According to r2SCAN meta-GGA, a sheet of 4H-AgI [P63mc] (3 layers) has an ionization potential of 5.94 eV. At the HSEsol level, the (001) surface of ScSbTe [Pnma] (14.5 Å film) (remark: doubtful: this k-mesh is coarse for a metal) shows an ionization potential of 4.88 eV.